Compound; Space group; System; Theory; Remark; Result; measured
O3-potassium chromite; -; -; r2SCAN+U; -; "shear elastic modulus 81 GPa; elastic modulus (E) 201 GPa"; -
rhombohedral Ga2ScS4; R-3m; -; anisotropic Eliashberg theory in r2SCAN; -; superconducting transition temperature from anisotropic Eliashberg theory with the r2SCAN functional 4.4 K; -
orthorhombic strontium zirconium oxide; Pnma; -; r2SCAN, from the elastic constants; -; "vL (polycrystal) 7.18 km s⁻¹; S-wave velocity VS of the polycrystalline aggregate 4.07 km s⁻¹; Debye temperature θD calculated from elastic constants 560 K"; -
orthorhombic Ga2BeO4; Pnma; -; r2SCAN+U; -; four-phonon contribution to the total scattering rate of heat-carrying phonons at 300 K (BTE, r2SCAN+U) 5.0 %; -
tetragonal In2CS; I-42d; temperature: 300, mass of: S, mass: 127.6; Boltzmann equation in r2SCAN, with S's mass set to 127.6; -; "average lattice thermal conductivity at 300 K (BTE, r2SCAN) with the atomic mass of one element changed 11.97 W m-1 K-1; phonon thermal conductivity κph in the highest-κ direction at 300 K, from the Boltzmann equation with r2SCAN and a modified mass for one element 12.49 W m-1 K-1; r2SCAN BTE phonon thermal conductivity κph in the direction of poorest heat conduction at 300 K, with one element assigned a different mass 11.72 W m-1 K-1; ratio of maximum to minimum directional lattice thermal conductivity at 300 K from the Boltzmann transport equation with r2SCAN and an altered atomic mass for one element 1.07; isotopically pure average lattice thermal conductivity at 300 K (r2SCAN, BTE, one element's mass changed) 12.10 W m-1 K-1; r²SCAN BTE mode-averaged phonon linewidth normalized by frequency at 300 K with mass substitution on one element 0.52 %"; -
ferroelectric orthorhombic hafnium dioxide; -; -; r2SCAN; -; E_form -3.78 eV atom⁻¹; HfO2 (phase not stated): formation enthalpy -1140 kJ/mol
Hg2SeS; P3221; -; r2SCAN; -; E_form -0.25 eV atom⁻¹; -
In4Sb2S9; P-3c1; temperature: 300; Boltzmann equation in PET-MAD, on a structure that the potential relaxed and DFT didn't; -; "proportion of lattice thermal conductivity due to interband phonon tunnelling at 300 K (Boltzmann transport, machine-learned interatomic potential) 36.55 %; 4ph share of the total scattering rate of heat-carrying phonons at 300 K (phonon BTE with an ML potential) 11.1 %; MFP below which phonons contribute 50% of κ_lat at 300 K (ML potential, BTE) 13.7 nm; a-axis lattice thermal conductivity at 300 K (BTE, machine-learned potential) 1.13 W m-1 K-1; lattice thermal conductivity along the b axis at 300 K from the Boltzmann transport equation with a machine-learning potential 1.13 W m-1 K-1; phonon thermal conductivity along the c axis at 300 K from the BTE with an ML potential 1.58 W m-1 K-1"; -
hexagonal Sn3BaO4; P-62c; carriers: holes; a thermal average over PBEsol's bands (fitted to HSE06's); -; m*h,cond (HSE06 bands) 1.085 m_0; -
tetragonal Cd4OF6; P4_2/nmc; (001) surface plane; r2SCAN; -; E_surf 0.70 J/m2; -
monoclinic W2CrAlO8; P2/c; -; r2SCAN+U; -; "density 7.74 g cm⁻³; decomposition energy (negative if stable) 48 meV per atom"; -
hexagonal Ga3Co2Tm; P6/mmm; -; r2SCAN; 4f moments left out; "maximum on-site magnetic moment 0.86 Bohr magnetons; volume magnetization μ0M 0.00 T; absolute DOS spin polarization at EF 0.00 %; energy of the lowest non-ferromagnetic order relative to the ferromagnetic state -12 meV per magnetic atom"; -
cubic thallous iodide; -; -; PBE0, of the electrons alone, at long wavelengths; -; "optical anisotropy Δn 0.000; real part of the refractive index 2.428"; refractive index 2.78 (cubic, at 589 nm)
rhombohedral WMn3O6; R-3; temperature: 300; Boltzmann equation in PET-OMat, on a structure that the potential relaxed and DFT didn't; without scattering by spins; "lattice thermal conductivity along the b axis at 300 K from the Boltzmann transport equation with a machine-learning potential 2.00 W m-1 K-1; phonon thermal conductivity along the c axis at 300 K from the BTE with an ML potential 1.88 W m-1 K-1"; -
hexagonal Nb2Ba4O9; P-62m; (10-11) surface plane; PBEsol; -; E_surf 0.61 J/m2; -
tetragonal GaFeTa4; P4/mcc; (111) surface plane; r2SCAN; -; E_surf 2.73 J/m2; -
orthorhombic Mo3W2Si3; Ibam; (301) surface plane; r2SCAN; -; work function φ 4.46 eV; -
tetragonal Cs3P7; P4_1; -; r2SCAN; -; compression modulus 12 GPa; -
orthorhombic Nb5B6; Cmmm; -; r2SCAN; -; r2SCAN electron-phonon resistivity at 300 K in the lowest-resistivity direction, including any SOC correction 11.09 μΩ cm; -
monoclinic AlGa3N4; Pm; -; r2SCAN with independent particles and G0W0's gap, at long wavelengths; -; "independent-particle birefringence Δn in the long-wavelength limit 0.025; long-wavelength refractive index (IPA) 2.13"; -
TbFe6Ge6; Cmcm; -; r2SCAN; -; "shear elastic modulus 81 GPa; elastic modulus (E) 202 GPa"; -
Li2Cu5Si4O14; P-1; -; r2SCAN+U with the gap of HSE06, with independent particles; -; "film k at 248 nm 0.30; film n at 248 nm 1.95"; -
orthorhombic HfLa2O5; Pnma; -; Boltzmann equation in r2SCAN; -; "fractional contribution of intermode tunnelling to κph at T = 300 K from the phonon Boltzmann equation in r2SCAN 7.83 %; κL,max/κL,min at 300 K (r2SCAN, BTE) 2.32; worst-direction phonon thermal conductivity kph at 300 K (Boltzmann transport, r2SCAN) 3.74 W m-1 K-1; mean fractional phonon linewidth at T = 300 K from r²SCAN Boltzmann transport calculations 2.36 %; directionally averaged lattice contribution to the thermal conductivity at 300 K (DFT, r2SCAN) 5.4 W m-1 K-1"; -
Nb4NiBi2; I4/mcm; -; r2SCAN; -; "density 10.12 g cm⁻³; decomposition energy (negative if stable) 28 meV per atom; E_coh 5.07 eV atom⁻¹; DOS(EF) 0.88 per eV per atom"; -